At the LAK on r2SCAN geometries level, an O atom (bonded to 1 In, 1 Ga and 2 Zn at 1.86 to 2.31 Å) in non-crystalline InGaZnO4 formed by cooling at 270 kelvin per picosecond (undefected host, quenched structure no. 8) (remark: such values missed their lab check; a learned potential made the glass) shows a nuclear quadrupole coupling constant C_Q of ¹⁷O of -2.95 MHz.